According to DFT-r2SCAN, In₂AlN₃ (space group No. 164) (+0.8% biaxial strain in the (0001) plane) has a relative change in the (0001) interplanar spacing of -0.340 %.